Within r²SCAN+rVV10, polar orthorhombic (Pca21) HfO2 (clamped to the polar phase's (101) plane at -2% biaxial strain, in its own lowest orientation) is found to have an effective coordination number (ECN) of Hf of 6.8, an average bond distance of Hf to its bonded neighbors of 2.117 Å, an effective coordination number (ECN) of O of 3.4 and an average bond distance of O to its bonded neighbors of 2.116 Å.